Computed values

Within optB88-vdW//rev-vdW-DF2, Mo–F bond scission of MoF* to Mo* + F* over the Si termination of Mo5Si3(110) (remark: the same calculation in rev-vdW-DF2 missed its lab check) is found to have a reaction barrier measured from the adsorbed reactant of 1.41 eV.
Within transition-state theory on rev-vdW-DF2//r2SCAN+rVV10, tricarbonyl(cycloheptatriene)molybdenum adsorbed on amorphous SiO2 with 4.1 OH per nm² (1.45 nm² cell) (remark: not checked against measurements; one patch of a glass that a learned potential made; the slab has a lower form) is found to have an Arrhenius activation energy of molecular desorption at 250 °C of 0.93 eV, a common logarithm of k_des in s⁻¹ for the molecularly adsorbed species leaving intact at 150 °C of 8.1, a common logarithm of k_des in s⁻¹ for the molecularly adsorbed species leaving intact at 250 °C of 10.3, a common logarithm of k_des in s⁻¹ for the molecularly adsorbed species leaving intact at 350 °C of 11.7 and a common logarithm of k_des in s⁻¹ for the molecularly adsorbed species leaving intact at 450 °C of 12.7.
Be on Si's site in 4H-SiC [P63mc] (4H polytype, hexagonal (h) Si site, charge -2) was studied in DFT-r2SCAN, where its interatomic separation r(Be-C) for the 3 C atoms closest to Be equals 1.90 Å, its Be–C bond-stretching stiffness for each of the 3 C atoms closest to Be equals 2.6 eV/Å², its interatomic distance r(Be–C) to the 4th closest C atom equals 1.91 Å and its Be–C stretching force constant for the 4th nearest C atom equals 2.2 eV/Å².
a Ga dangling bond (backed by two As and one O) with added H near the interface of Al2O3 on Ga-terminated GaAs(001) (0.7 Å into the GaAs from interface 1, the upper cation-terminated (001) face of GaAs against Al2O3) was studied in DFT-HSE06 (remark: one site in one model; shallow levels aren't counted; a lower structure may be missing), where its charge state stable throughout the band gap of GaAs equals 0.00 e.
Within r2SCAN+rVV10, HCOOH/NiAl(110), clean surface (coverage 1.08 per nm², intact) is found to have a net QTAIM charge of the adsorbate of -1.21 e and a Φ(with adsorbate) − Φ(without adsorbate) of -0.37 eV.
Within HSE06 on r2SCAN+rVV10 geometries, polar orthorhombic (Pca21) ZrO2 with Sc on 6.25% of the cation sites and compensating vacancies on 1.56% of the O sites ((111) film at -3% biaxial strain, one quasi-random Zr30Sc2O63 cell, uniform polarization reversal with the polar and spacer layers swapping roles) (remark: not checked against measurements) is found to have an energy barrier for polarization reversal of 29.1 meV per formula unit.
Within DFT-r2SCAN, an SnS-type monolayer of SnSe (at +4% strain along the zigzag axis with the other axis held, relaxed from a polar start) (remark: not checked against measurements) is found to have an in-plane lattice constant along armchair of 4.609 Å, a zigzag lattice constant of 4.324 Å, a distance between the top and bottom atomic planes of 2.87 Å, a polar cation displacement along the armchair direction of 0.479 Å, an in-plane 2D electric polarization of 329 pC/m and an effective charge per metal atom averaged over the polar displacement of 4.3 e.
O_i in a-Ga2O3 (at a site where it rests at charge 0 as a peroxide ion, with O bonded to Ga at 1.88 Å, Ga at 2.08 Å, and O bonded to Ga at 1.88 Å, Ga at 2.01 Å, Fermi level at the conduction band minimum, against ½O2) was studied in DD-PBE0 (remark: a learned potential made the glass; not checked against measurements, and a related check on crystals missed; a single hole may be bound too weakly; one site in one model; a lower form of another sort isn't counted), where its E_f (q = -1) equals -0.90 eV.
Within ωB97M-V/SMD//B3LYP-D4 with 12 explicit outer waters, the aqueous [Ta(SO4)(OH)3(H2O)2] complex (octahedral, singlet, ligand bound by 1 sulfuryl O; ligand, in any protonation state: sulfate) is found to have a total IAO charge on the outer water molecules of 0.17 e.
Ti at the coincidence interface of Mo(001) with TiN(001) (most stable site, one solute atom per 0.79 nm², matched at 8:9 surface cells, rotated by 45°, TiN strained by -0.7% and -0.7%) was studied in DFT-r2SCAN (remark: an idealized interface, with no sites tried inside the TiN), where its distance between the titanium solute and its closest nitrogen neighbor equals 2.30 Å, its distance between the titanium solute and its closest molybdenum neighbor equals 2.82 Å, its closest Ti-Ti separation at the solute atom equals 3.15 Å, its net atomic charge of the Ti solute (Bader) equals 1.31 e, its Hirshfeld magnetic moment of the titanium solute equals 0.00 μ_B and its site volume of the Ti solute from Voronoi tessellation equals 18.0 Å3.
an isolated slab with 6 metal-atom layers built from bulk ferroelectric Pca21 HfO2 in the (101) orientation (polar axis c, with 1 × (F⁻ added on the positive face and O replaced by F on the negative face) per 36 Å² cell) was studied in r2SCAN+rVV10 (remark: not checked against measurements), where its ECoN in cation layer 1 (numbered from the positive face of the polarization) equals 5.2, its ECoN in cation layer 2 (numbered from the positive face of the polarization) equals 6.7, its ECoN in cation layer 3 (numbered from the positive face of the polarization) equals 6.8, its ECoN in cation layer 4 (numbered from the positive face of the polarization) equals 6.8, its ECoN in cation layer 5 (numbered from the positive face of the polarization) equals 6.6 and its ECoN in cation layer 6 (numbered from the positive face of the polarization) equals 5.1.
The C interstitial in beta-N4Si3 (charge +3, spin 1/2, about Cs symmetry, nucleus: Si with 4 N at 1.70 to 1.87 Å, 2.35 Å from the atom with the most spin, mean of 2 alike) was studied in DD-PBE0 on HSE06 geometries, where its spin density integrated over the atom's Voronoi cell equals 0.027 electrons.
An O atom (of a hydroxyl; neighbours Ga at 1.89 Å (which has 4 O), In at 2.13 Å (5 O); H at 0.977 Å; 0.98 Å from the defect) at interstitial H (charge -1; as a hydroxyl; nearest metals Ga at 2.4 Å, In at 2.6 Å, In at 2.7 Å, Zn at 3.3 Å and In at 3.6 Å) in amorphous In-Ga-Zn oxide (In:Ga:Zn = 3:1:2) was studied in LAK ΔSCF on r2SCAN geometries (remark: a learned potential made the glass; it may ionize in a larger cell; metals trap two of the electrons, and in HSE06 such forms are almost never as stable as charge +1; without the cell's charged background, about 0.2 eV higher per unit of positive charge), where its O 1s binding energy relative to the average for oxygen in the defect-free film equals 1.63 eV.
Within r2SCAN+rVV10, HfO2 in the orthorhombic Pbcn structure with 6.25% La and 6.25% Ta substitution on the cation sublattice (stress-free, one quasi-random Hf28La2Ta2O64 cell) (remark: not checked against measurements) is found to have a shortest pseudocubic lattice parameter of 4.961 Å, an intermediate pseudocubic lattice parameter of 5.201 Å and a max(apc, bpc, cpc) of 5.677 Å.
B_{i} migration in Ni3Si [Pm-3m] (under 1 bar each of B2H6 and H2, as if the solution stayed dilute and no compound formed) was studied in RPBE + harmonic transition-state theory on rescaled r2SCAN geometries and vibrations (remark: not checked against measurements; beyond the dilute limit, so only a formal value), where its log₁₀ of the permeability Φ (atoms m⁻¹ s⁻¹) at 400 °C equals 12.7 and its log₁₀ of the permeability Φ (atoms m⁻¹ s⁻¹) at 800 °C equals 18.5.
monoclinic P21/c ZrO2 doped with 12.5% Ce on the cation sites (clamped to the polar phase's (001) plane at 0% biaxial strain, in its own lowest orientation, one quasi-random Zr28Ce4O64 cell) was studied in DFT (LDA) (remark: not checked against measurements), where its tr(ε^S)/3 (static, relative) equals 21.0, its static permittivity normal to the film at fixed strain, with its long axis along the film's normal and its twofold axis in the film's plane equals 17.8, its mean high-frequency relative permittivity equals 5.60, its smallest principal component of the clamped static dielectric tensor equals 17.7, its intermediate principal static dielectric constant at constant strain equals 21.9 and its highest principal static relative permittivity at constant strain equals 23.4.
Within LDA on r2SCAN+rVV10 geometries, an isolated slab with 12 metal-atom layers built from bulk ferroelectric Pca21 ZrO2 in the (011) orientation (polar axis c, with 1 × (F⁻ added on the positive face and O replaced by F on the negative face) per 38 Å² cell) (remark: not checked against measurements; rough, as the bare film leaves this phase) is found to have a total-energy change from the pristine slab per charge pair introduced at the surfaces, with HF as reactant and H2O as product (negative = exothermic) of -2.401 eV.
Within r2SCAN+rVV10, the (001) surface of brookite (Pbca) TiO2 (long axis a, bare, lowest termination found) (remark: not checked against measurements) is found to have a surface energy of 1.40 J/m².
Within r2SCAN+rVV10, wurtzite-phase ZnO ((0001) film at +1% biaxial strain) (remark: not checked against measurements) is found to have a thickness-extensional coupling factor squared, k_t² of 11.0 %.
Within r2SCAN on r2SCAN+rVV10 geometries, intact adsorbed SiH2I2 on clean (100) surface of silicon with p(2×2) ordering of buckled dimers (coverage 0.85 per nm²) (remark: at best metastable, as a reacted form is lower) is found to have an adsorption-induced vacuum level shift ΔE_vac (relative to the surface without adsorbate) of -0.54 eV.
Within LAK on r2SCAN geometries, an O atom (neighbours Zn at 1.97 Å (which has 4 O), In at 2.15 Å (4 O), In at 2.16 Å (5 O), In at 2.44 Å (6 O); 2.57 Å from the defect) at interstitial H (charge 0; as H on metal; nearest metals Zn at 1.8 Å, Zn at 1.9 Å, In at 2.0 Å, Zn at 2.4 Å and Ga at 3.2 Å) in amorphous In-Ga-Zn oxide (In:Ga:Zn = 2:1:1) (remark: a learned potential made the glass; this form is never the stable one in HSE06) is found to have a s-projected atomic spin population (PAW sphere) of 0.003 electrons and a p-electron spin moment of the atom within its PAW sphere of 0.080 electrons.
The reaction Hf(NMe2)4 → Hf(NMe2)3* + NMe2* (Hf(NMe2)4 = tetrakis(dimethylamido)hafnium) at a full inhibitor layer of (dimethylamino)trimethylsilane (bound by SiMe3(NMe2) + H* → SiC3H9* + C2H7N; 2.7 per nm²) on amorphous MoO3 with 4.1 OH/nm² (model of the native oxide on Mo) (1.46 nm² cell) was studied in rev-vdW-DF2//r2SCAN+rVV10 (remark: not checked against measurements; a surface atom is drawn up, over an unknown barrier; from a constrained structure, not a true saddle; one patch of a glass that a learned potential made), where its apparent activation energy relative to the separated reactants equals 0.18 eV, its surface reaction barrier starting from the adsorbed state equals 0.86 eV and its increase in TS energy caused by the inhibitor, relative to the uninhibited surface, each at its best site equals 1.26 eV.
Within harmonic transition-state theory on RPBE//rev-vdW-DF2, SiH2N(CH3)2* → SiHN(CH3)2* + H* on Mo(111) is found to have a log₁₀ of the forward rate constant kf (s⁻¹) at 200 °C of 11.2, a log₁₀ of the forward rate constant kf (s⁻¹) at 300 °C of 11.5, a log₁₀ of the forward rate constant kf (s⁻¹) at 400 °C of 11.8 and a log₁₀(k_−1/s⁻¹), reverse step, per site with θ = 1 for each reacting adsorbate, T = 300 °C of 9.0.
Within LAK on r2SCAN geometries, an O atom (neighbours Zn at 1.93 Å (which has 4 O), Zn at 1.97 Å (3 O), In at 2.01 Å (4 O); 2.52 Å from the defect) at an O vacancy holding one H (charge -1; as H on metal; the missing O was bonded to 2 In, 1 Ga and 1 Zn; nearest metals Zn at 1.8 Å, In at 1.8 Å, Ga at 1.9 Å, In at 2.7 Å and Ga at 3.3 Å) in non-crystalline InGaZnO4 formed by cooling at 270 kelvin per picosecond (remark: such values missed their lab check; a learned potential made the glass; it may ionize in a larger cell; metals trap two of the electrons, and in HSE06 such forms are almost never as stable as charge +1; includes a lasting rearrangement of the glass; the sign means little, as η is near 1) is found to have a ¹⁷O C_Q of 4.35 MHz and a quadrupole asymmetry parameter η of 0.91.